Computed values

compound; symmetry; system; method; remark; result; experiment
RbIn4I5; I4/m; (001)-plane biaxial strain: +1.5%; PBE0+SOC; -; "calculated lowest direct bandgap 3.081 eV; energy difference ΔE with respect to the unstrained lattice 1.974 meV per atom; average in-plane stress (tensile positive) 0.443 GPa"; -
SnSi7; Amm2; +0.75% axial strain in the [001] direction; B3PW91; -; calculated lowest direct bandgap 1.447 eV; -
InGa5Te3Se3; Cm; +2% axial strain in the [010] direction; HSE06+D3(BJ); -; "calculated lowest direct bandgap 1.465 eV; energy difference ΔE with respect to the unstrained lattice 2.327 meV per atom; applied uniaxial stress (σ > 0 for tension) 1.368 GPa"; -
ZnSnAsSb; R3m; -; r2SCAN meta-GGA; doubtful: the gap is so narrow that the bands may be crossed or inverted; calculated lowest direct bandgap 0.296 eV; -
YGaV2O8; I-4; in the unit cell of YScV2O8; DFT (PBEsol); -; calculated lowest direct bandgap 1.787 eV; -
BeZnS2; P3m1; -3% axial strain in the [1-100] direction; PBEsol0; -; calculated lowest direct bandgap 4.883 eV; -
CdZn4S2Te3; R3m; +1.6% (10-10) biaxial strain, out-of-plane dimension fixed; WC; -; calculated lowest direct bandgap 0.354 eV; -
Cd3HgZn2Te6; P3m1; at a pressure of 0.5 GPa; vdW-DF-C09; -; calculated lowest direct bandgap 0.374 eV; -
Ga2PSb; R3m; -; HSE06 hybrid DFT; -; calculated lowest direct bandgap 0.283 eV; -
GaAlPSb; P-4m2; at a pressure of 3 GPa; DFT (PBEsol); -; calculated lowest direct bandgap 0.323 eV; -
Na2YBiTe4; P2/m; -; DSH; -; calculated lowest direct bandgap 2.260 eV; -
LaCuSnS3; P21/m; -; vdW-DF3-opt1; -; calculated lowest direct bandgap 1.564 eV; -
Li2CaI4; Cmmm; -; DFT (PBEsol); -; calculated lowest direct bandgap 3.597 eV; -
K4OI2; I4/mmm; -; HSE06 hybrid DFT; -; calculated lowest direct bandgap 2.536 eV; -
InAl4P5; R3m; -; HSE06 hybrid DFT; -; calculated lowest direct bandgap 2.830 eV; -
BaAl2Se4; I4/m; in the unit cell of BaFe2Se4; HSE06 hybrid DFT; -; calculated lowest direct bandgap 3.348 eV; -
CsNaS; P4/nmm; -; WC; -; calculated lowest direct bandgap 2.667 eV; -
In2Al4Sb3As3; P3m1; -; HSEsol; -; "calculated lowest direct bandgap 0.373 eV; directionally averaged hole effective mass (harmonic mean) 0.193 m₀"; -
MnAlSn; Pnma; -1.6% biaxial strain in the (001) plane; HSE06 hybrid DFT; -; "calculated lowest direct bandgap 1.939 eV; energy difference ΔE with respect to the unstrained lattice 4.700 meV per atom; average in-plane stress (tensile positive) -3.214 GPa"; -
Cs2PbCl2At2; I4/mmm; [110] axis strained by +2%, remaining dimensions unchanged; B3LYP; -; calculated lowest direct bandgap 3.453 eV; -
davemaoite (calcium metasilicate); Pm-3m; -; HSE06 hybrid DFT; -; calculated lowest direct bandgap 6.915 eV; -
Zn2STe; R3m; -; HSE06 hybrid DFT; -; calculated lowest direct bandgap 1.276 eV; -
Ba2ZrTiS6; Fm-3m; -; PBE0; -; calculated lowest direct bandgap 1.399 eV; -
Ba2LaTaO6; R-3; (10-10)-plane biaxial strain: +2.4%; HSE06 hybrid DFT; -; "calculated lowest direct bandgap 5.162 eV; energy difference ΔE with respect to the unstrained lattice 6.863 meV per atom; average in-plane stress (tensile positive) 3.788 GPa"; -
Ga4TeS3; P3m1; (0001)-plane biaxial strain: -1.5%; r2SCAN+rVV10; -; calculated lowest direct bandgap 0.538 eV; -
rocksalt magnesium selenide; -; -; DFT (PBEsol); -; calculated lowest direct bandgap 2.514 eV; MgSe (zinc blende, F-43m): band gap = 4.05 eV (300 K)
Ca2Cu4Te3Se; Cm; at 6 GPa; DD-r2SCANH; -; calculated lowest direct bandgap 1.836 eV; -
MgAg2SiS4; I-42m; -; r2SCAN meta-GGA; -; calculated lowest direct bandgap 2.072 eV; -
GeSi2; P-3m1; -3% biaxial strain in the (0001) plane; r2SCAN meta-GGA; -; calculated lowest direct bandgap 1.710 eV; -
AuSbO4; C2/c; -; DSH+SOC; -; calculated lowest direct bandgap 5.084 eV; -
HgCd5S2Te4; P3m1; -; B1WC; -; calculated lowest direct bandgap 0.764 eV; -
CdMg4S2Se3; R3m; -; r2SCAN+D3(BJ)-ATM; -; calculated lowest direct bandgap 2.671 eV; -